According to DFT-LDA, the (001) surface of MnGeO3 (C2/c) (10.3 Å film) (remark: not the ground state; doubtful: it includes the strain energy of another functional's geometry) has a surface energy of 1.3 J/m2. At the GGA-PBEsol level, the (110) VCrIrSi surface (F-43m) (film 4.1 angstroms in thickness) (remark: doubtful) shows a surface energy of 2.4 J/m2. According to optPBE-vdW, the (010) surface of MgZn2Te3 (Cc) (13.2 Å film) (remark: doubtful: it includes the strain energy of another functional's geometry) has a surface energy of 0.4 J/m2. According to DFT-LDA, the (010) Ge2Si2C surface (Cm) (film 3.6 angstroms in thickness) (remark: doubtful: it includes the strain energy of another functional's geometry) has a surface energy of 1.1 J/m2.